DFT results

| compound | space group | method | density of states N(E) averaged over approximately EF ± 0.4 eV [states/eV per atom] |
|---|---|---|---|
| CuSb5Ti10 | C2 | vdW-DF-cx | 0.965 |